Calculated properties

Formula & Functional & C–H distance in the transition state, breaking bond [angstrom] & ν‡ (magnitude of the imaginary frequency, fixed slab) [cm^-1] & Q$_{ads}$^TS (Bader, net) [e] & ZPE correction to the forward barrier [eV] \\
\hline
loss of one H atom from adsorbed CH$_{3}$CH$_{2}$CH to the Ru(0001) surface, leaving CH$_{3}$CH$_{2}$C* and H* & rev-vdW-DF2 & 1.44 & 477 & -0.39 & -0.06 \\
loss of one H atom from adsorbed CH$_{3}$C to the Ni(111) surface, leaving CH$_{2}$C* and H* & rev-vdW-DF2 & 1.57 & 985 & -0.41 & -0.14 \\
loss of one H atom from adsorbed CH$_{2}$NH to the Rh(111) surface, leaving CHNH* and H* & rev-vdW-DF2 & 1.45 & 693 & -0.26 & -0.13 \\
CH$_{3}$CHCH(ads) → CH$_{3}$CHC(ads) + H(ads) on Al-terminated Al$_{3}$Ti(110) & rev-vdW-DF2 & 1.67 & 607 & -2.10 & -0.16 \\